Cd4Zn3HgSe4Te4 (Cm) by GGA-PBEsol => excess enthalpy over a mechanical mixture of R3m CdZnSeTe and R3m CdHgSeTe -2.950 meV per atom